DFT results

trigonal RbSnInCl6 (space group #149), (11-20) facet, 10.6 Å thick by PBEsol → calculated band gap Eg 2.95 eV
monoclinic In2Al3P2As3 (space group #5), (100) facet, 4.5 Å thick by r²SCAN (remark: doubtful: the gap is so narrow that the bands may be crossed or inverted) → calculated band gap Eg 0.14 eV
monoclinic Cs2K2OsO4 (space group #12), (010) facet, 12.8 Å thick by PBEsol (remark: doubtful: the gap is so narrow that the bands may be crossed or inverted) → calculated band gap Eg 0.09 eV
tetragonal SrBiSe2F (space group #129) by HISS → calculated band gap Eg 1.13 eV
monoclinic Ba5Bi2O2 (space group #12), (010) facet, 11.1 Å thick by PBEsol+D3 → calculated band gap Eg 0.47 eV
hexagonal Sr2Cu3Al6 (space group #189) by r2SCAN+D3(BJ)-ATM → calculated band gap Eg 0.00 eV
tetragonal CoCu8 (space group #139), (001) facet, 7.1 Å thick by r²SCAN → calculated band gap Eg 0.00 eV
tetragonal PbF3 (space group #139) by HSE06 → calculated band gap Eg 3.40 eV
monoclinic W2Mo3S4Se6 (space group #8) by rev-vdW-DF2 → calculated band gap Eg 0.90 eV
FePdP (space group P4/nmm), (100) surface, 5.4 Å film by r2SCAN+rVV10 → calculated band gap Eg 0.00 eV
orthorhombic Mg5Au6Ga (space group #71), (001) facet, 6.9 Å thick by r²SCAN → calculated band gap Eg 0.00 eV
rhombohedral Ta7Ir6 (space group #166), (10-11) facet, 13.4 Å thick by HSE06 → calculated band gap Eg 0.00 eV